Calculated properties

Q: What does optB88-vdW//rev-vdW-DF2 give for the gas-to-solid reaction forming one TiSi₂(s) from Ti(CH₃)Cl₃(g) and 2 SiH₃CH₃(g), with 3 CH₄(g) and 3 HCl(g) as by-products (remark: this method missed its lab check, putting depositions too far uphill)?
A: The electronic reaction energy is 1.00 eV, the reaction free energy with each gas at 1 bar (200 °C) is -0.29 eV, the reaction free energy with each gas at 1 bar (300 °C) is -0.58 eV and the reaction free energy with each gas at 1 bar (400 °C) is -0.87 eV.

Q: What does r2SCAN+rVV10//rev-vdW-DF2 give for the reaction Ru(CH3)Cp(CO)2(g) + 8 O2(g) → Ru(s) + 6 CO2(g) + 2 CO(g) + 4 H2O(g) (remark: this method missed its lab check, putting depositions too far uphill)?
A: The electronic reaction energy is -31.46 eV, the reaction free energy with each gas at 1 bar (200 °C) is -33.15 eV, the reaction free energy with each gas at 1 bar (300 °C) is -33.52 eV and the reaction free energy with each gas at 1 bar (400 °C) is -33.90 eV.

Q: What does optB88-vdW//rev-vdW-DF2 give for the reaction IrCp(CO)2(g) + 29/2 H2O2(g) → Ir(s) + 7 CO2(g) + 17 H2O(g) (remark: this method missed its lab check, putting depositions too far uphill)?
A: The electronic reaction energy is -46.25 eV, the reaction free energy with each gas at 1 bar (200 °C) is -51.73 eV, the reaction free energy with each gas at 1 bar (300 °C) is -52.83 eV and the reaction free energy with each gas at 1 bar (400 °C) is -53.89 eV.

Task: estimate the optB88-vdW//rev-vdW-DF2 result for the reaction Rh(EtCp)(chd)(g) + 2 HCHO(g) → Rh(s) + C6H6(g) + 7/2 C2H2(g) + 2 CO(g) + 4 H2(g) (chd: 1,3-cyclohexadiene) (remark: this method missed its lab check, putting depositions too far uphill).
Answer: electronic reaction energy 8.80 eV, reaction free energy with each gas at 1 bar (200 °C) 2.48 eV, reaction free energy with each gas at 1 bar (300 °C) 1.40 eV and reaction free energy with each gas at 1 bar (400 °C) 0.30 eV